A Zn atom (bonded to 3 O; to 4 O without the defect; 3.06 Å from the defect) at an O vacancy holding two H (charge 0; as two H on metals; the missing O was bonded to 2 Ga and 1 Zn; nearest metals Ga at 1.8 Å, Zn at 2.0 Å, Ga at 2.8 Å, Zn at 3.2 Å and Zn at 3.3 Å) in Ga-Zn-O in the amorphous phase (Ga:Zn at. ratio 1:5) was studied in HSE06 on r2SCAN geometries (remark: such values missed their lab check; a learned potential made the glass; includes a lasting rearrangement of the glass), where its QCC C_Q for Zn-67 equals 51.1 MHz.